diffusion of the pair of substitutional P and a vacancy on Al sites along the Σ5 (310)[001] symmetric tilt grain boundary in L12 Al3Sc
functional: RPBE
remark: not checked against measurements
migration energy barrier in the [001] direction: 1.62 eV
migration energy barrier in the [1-30] direction: 1.77 eV
lowest-direction migration energy relative to bulk: 0.54 eV
migration barrier in the easiest direction minus the bulk's, plus the segregation energy: -1.27 eV

orthorhombic CMo2 [Pbcn], vacancy-assisted Si migration, on Mo's site, paired with a vacancy of Mo, axes a < c < b
functional: RPBE on r2SCAN geometries
remark: not checked against measurements; activation energies built on it missed their lab check
diffusion barrier along [001]: 2.82 eV
E_m (3D), upper bound: 2.93 eV
E_saddle,max (solute hops) − E_min (solute–vacancy pair): 2.82 eV

hexagonal Zr [P63/mmc], vacancy-assisted Nb migration, on Zr's site, paired with a vacancy of Zr
functional: RPBE on r2SCAN geometries
remark: not checked against measurements
activation energy for migration within the (001) plane: 0.67 eV
E_m (3D), upper bound: 0.77 eV
E_saddle,max (solute hops) − E_min (solute–vacancy pair): 0.67 eV
solute–vacancy binding enthalpy at 0 K (positive when the pair is bound): 0.07 eV

ScAl [Pm-3m], Pd migration by the vacancy mechanism, on Al's site, paired with a vacancy of Al
functional: RPBE on r2SCAN geometries
remark: not checked against measurements; the whole cell distorts, so it may depend on the cell's size; an upper bound; activation energies built on it missed their lab check
migration energy for three-dimensional diffusion: 2.45 eV
E_saddle,max (solute hops) − E_min (solute–vacancy pair): 2.17 eV

NbSi2 [P6222], K migration by the vacancy mechanism, on Si's site, paired with a vacancy of Si
functional: optB86b-vdW on r2SCAN geometries
remark: not checked against measurements; activation energies built on it missed their lab check
diffusion barrier along [001]: 2.21 eV
E_m (3D), upper bound: 2.50 eV
E_saddle,max (solute hops) − E_min (solute–vacancy pair): 2.09 eV

Ta2C [P-3m1], Ir migration by the vacancy mechanism, on Ta's site, paired with a vacancy of Ta
functional: optB86b-vdW on r2SCAN geometries
remark: not checked against measurements; activation energies built on it missed their lab check
activation energy for migration within the (001) plane: 2.68 eV
E_m (3D), upper bound: 3.41 eV
E_saddle,max (solute hops) − E_min (solute–vacancy pair): 2.58 eV

Ru [P63/mmc], Ca migration by the vacancy mechanism, on Ru's site, paired with a vacancy of Ru
functional: RPBE on r2SCAN geometries
remark: not checked against measurements
migration energy for three-dimensional diffusion: 2.13 eV
solute–vacancy binding enthalpy at 0 K (positive when the pair is bound): 0.84 eV

cubic RuSi [Pm-3m], diffusion of interstitial Zn
functional: PBEsol on r2SCAN geometries
remark: not checked against measurements
migration energy for three-dimensional diffusion: 0.67 eV
formation energy of the highest transition state for Zn migration, referenced to bulk Zn: 7.34 eV

IrO2 [P42/mnm], Zn migration by the vacancy mechanism, on Ir's site, paired with a vacancy of Ir
functional: RPBE on r2SCAN geometries
remark: not checked against measurements; a structure wasn't relaxed in its final electronic state; activation energies built on it missed their lab check
diffusion barrier along [1-10]: 3.69 eV
upper bound on E_m for in-plane migration in (110): 4.26 eV
E_m (3D), upper bound: 4.43 eV
E_saddle,max (solute hops) − E_min (solute–vacancy pair): 1.89 eV

hexagonal B2Nb [P6/mmm], vacancy-assisted Ga migration, on Nb's site, paired with a vacancy of Nb
functional: optB86b-vdW on r2SCAN geometries
remark: not checked against measurements; activation energies built on it missed their lab check
activation energy for migration within the (001) plane: 4.53 eV
E_m (3D), upper bound: 8.08 eV
E_saddle,max (solute hops) − E_min (solute–vacancy pair): 4.53 eV

diffusion of the interstitial F along the coincidence interface of tetragonal MoSi2(110) with Ta-terminated WC-type TaN(0001), matched at 4:9 surface cells, rotated by 0.1°, TaN strained by 2.8% and 2.5%
functional: DFT (PBEsol)
remark: the same calculation in r2SCAN missed its lab check; an idealized interface
migration energy barrier in the [-111] direction: 2.22 eV
migration barrier in the plane, perpendicular to [-111]: 2.22 eV
lowest-direction migration energy relative to bulk: 1.98 eV
migration barrier in the easiest direction minus the bulk's, plus the segregation energy: -1.85 eV

tetragonal Si2W [I4/mmm], vacancy-assisted Ge migration, on Si's site, paired with a vacancy of Si
functional: RPBE on r2SCAN geometries
remark: not checked against measurements; activation energies built on it missed their lab check
activation energy for migration within the (001) plane: 0.75 eV
E_m (3D), upper bound: 1.33 eV
E_saddle,max (solute hops) − E_min (solute–vacancy pair): 0.48 eV

MoP [P-6m2], Bi migration by the vacancy mechanism, on P's site, paired with a vacancy of P
functional: DFT (r2SCAN)
remark: not checked against measurements; activation energies built on it missed their lab check
activation energy for migration within the (001) plane: 2.62 eV
E_m (3D), upper bound: 3.56 eV
E_saddle,max (solute hops) − E_min (solute–vacancy pair): 2.62 eV

cubic AlRu [Pm-3m], vacancy-assisted W migration, starting from W on Ru's site and a vacancy of Ru, whose lowest pair has W moved to Al's site
functional: optB86b-vdW on r2SCAN geometries
remark: not checked against measurements; an upper bound; activation energies built on it missed their lab check
migration energy for three-dimensional diffusion: 2.61 eV
E_saddle,max (solute hops) − E_min (solute–vacancy pair): 2.28 eV

TaC [Fm-3m], Ga migration by the interstitial mechanism
functional: RPBE on r2SCAN geometries
remark: not checked against measurements
migration energy for three-dimensional diffusion: 2.62 eV
formation energy of the highest transition state for Ga migration, referenced to bulk Ga: 11.37 eV
relative energy of the true interstitial configuration, referenced to the most stable configuration with the atom on a host site: 0.51 eV
activation energy for migration as a true interstitial, with no stop on a host atom's site: 2.11 eV

diffusion of the pair of substitutional Cl and a vacancy on Ni sites along the Σ7 (321)[-111] symmetric tilt grain boundary in CsCl-type NiAl
functional: DFT (PBEsol)
remark: not checked against measurements; a path might leave an antisite behind
migration energy barrier in the [-111] direction: 1.92 eV
migration energy barrier in the [1-45] direction: 2.14 eV
lowest-direction migration energy relative to bulk: -0.87 eV
migration barrier in the easiest direction minus the bulk's, plus the segregation energy: -2.49 eV

TaSi2 [P6222], Sb migration by the interstitial mechanism
functional: PBEsol on r2SCAN geometries
remark: not checked against measurements
diffusion barrier along [001]: 2.43 eV
migration energy for three-dimensional diffusion: 2.99 eV
formation energy of the highest transition state for Sb migration, referenced to bulk Sb: 8.12 eV

hexagonal NTa [P-6m2], diffusion of interstitial Sn
functional: optB86b-vdW on r2SCAN geometries
remark: not checked against measurements; a lower path may be missing
activation energy for migration within the (001) plane: 4.27 eV
E_m (3D), upper bound: 4.84 eV
formation energy of the highest transition state for Sn migration, referenced to bulk Sn: 18.81 eV
activation energy for migration as a true interstitial, with no stop on a host atom's site: 2.56 eV

fcc Pt, migration of the In_Pt–V_Pt pair, path: the lowest for long-range travel
functional: DFT (PBEsol)
E_m: 1.38 eV

orthorhombic IrSi [Pnma], Si vacancy (V_Si) diffusion, self-diffusion, axes b < a < c
functional: PBEsol on r2SCAN geometries
remark: not checked against measurements; activation energies built on it missed their lab check
diffusion barrier along [010]: 1.17 eV
E_m (3D), upper bound: 1.56 eV

Ni adatom on Ni/Si-terminated δ-Ni2Si(101), ideal cut, lowest-energy termination
functional: DFT (r2SCAN)
remark: this method missed its lab check on pure metals' adatoms; may include the magnetism of the slab's underside; uses lower magnetic states in which it wasn't relaxed
activation energy for migration along [010]: 0.60 eV
Q_∥ (E_f + E_m) for diffusion parallel to [010], stoichiometric crystal at 300 °C: 1.24 eV
hopping barrier along [010] measured from the deepest metastable state on the hop path: 0.23 eV

orthorhombic SiTi [Pnma], Ti vacancy (V_Ti) diffusion, self-diffusion, axes b < c < a
functional: optB86b-vdW on r2SCAN geometries
remark: not checked against measurements; activation energies built on it missed their lab check
migration energy for three-dimensional diffusion: 3.46 eV

hexagonal B2Ti [P6/mmm], vacancy-assisted Re migration, on Ti's site, paired with a vacancy of Ti
functional: RPBE on r2SCAN geometries
remark: not checked against measurements; activation energies built on it missed their lab check
activation energy for migration within the (001) plane: 6.74 eV
E_m (3D), upper bound: 8.64 eV
E_saddle,max (solute hops) − E_min (solute–vacancy pair): 6.74 eV

hexagonal C2SiTi3 [P63/mmc], vacancy-assisted Ga migration, on Si's site, paired with a vacancy of Si
functional: PBEsol on r2SCAN geometries
remark: not checked against measurements; activation energies built on it missed their lab check
activation energy for migration within the (001) plane: 0.90 eV
E_saddle,max (solute hops) − E_min (solute–vacancy pair): 0.90 eV